First-principles data

the gas-phase dissociation Mo(CO)(N2)⁺ → Mo(N2) + CO⁺ / ωB97M-V//ωB97X-D3(BJ) (remark: not checked against measurements; a ligand is only loosely held, with no true bond) / ΔE of dissociation at 0 K 9.13 eV
gas-phase fragmentation reaction [RuF(CO)2]⁺ → [CO]⁺ + RuF(CO) / ωB97M-V//ωB97X-D3(BJ) (remark: not checked against measurements; a ground state's spin is unsure) / ΔE of dissociation at 0 K 7.31 eV
the gas-phase dissociation CF2CFCF2⁻ → C2F3⁻ + CF2, parent molecule: pentafluoroallyl radical / ωB97M-V//ωB97X-D3(BJ) (remark: not checked against measurements) / ΔE of dissociation at 0 K 2.28 eV
gas-phase F-loss channel [GaF(OH)]⁺ → [Ga(OH)]⁺ + F / ωB97M-V//ωB97X-D3(BJ) (remark: not checked against measurements) / ΔE of dissociation at 0 K 4.27 eV
gas-phase dissociation Ti(NH2)(NMe2)⁺ → Ti(NH2)⁺ + NMe2 / ωB97M-V//ωB97X-D3(BJ) (remark: not checked against measurements; unsure, as CCSD(T) disagrees) / ΔE of dissociation at 0 K 3.64 eV
the gas-phase dissociation SiBr⁻ → Si + Br⁻ / ωB97M-V//ωB97X-D3(BJ) (remark: not checked against measurements) / ΔE of dissociation at 0 K 1.74 eV
H atom loss from gas-phase LuH3⁻ to give LuH2⁻ / ωB97M-V//ωB97X-D3(BJ) (remark: not checked against measurements) / ΔE of dissociation at 0 K 2.90 eV
gas-phase dissociation MgCl(NMe2)⁺ → MgCl⁺ + NMe2 / ωB97M-V//ωB97X-D3(BJ) (remark: not checked against measurements) / ΔE of dissociation at 0 K 2.93 eV
the gas-phase dissociation Ge(OH)(OiPr)⁻ → Ge(OiPr)⁻ + OH / ωB97M-V//ωB97X-D3(BJ) (remark: not checked against measurements) / ΔE of dissociation at 0 K 4.02 eV
gas-phase bond cleavage in MoSF⁻ yielding MoF + S⁻ / ωB97M-V//ωB97X-D3(BJ) (remark: not checked against measurements; a ground state's spin is unsure) / ΔE of dissociation at 0 K 4.03 eV
Cl atom loss from gas-phase NbCl5(PH3)⁻ to give NbCl4(PH3)⁻ / ωB97M-V//ωB97X-D3(BJ) (remark: not checked against measurements; far from the other functionals) / ΔE of dissociation at 0 K 3.34 eV
the gas-phase dissociation HCO⁺ → CO + H⁺ / ωB97M-V//ωB97X-D3(BJ) (remark: not checked against measurements) / ΔE of dissociation at 0 K 5.87 eV